crystal  symmetry  system  theory  ε(+3/+4) − Ev [eV]  Ec − ε(+3/+4) [eV]  ε(+2/+3) − Ev [eV]  Ec − ε(+2/+3) [eV]  ε(+1/+2) − Ev [eV]  Ec − ε(+1/+2) [eV]
cubic Sc2O3  Ia-3, No. 206  vacancy-vacancy pair (VO–VO)  HSE06  3.00  2.69  3.16  2.53  3.77  1.93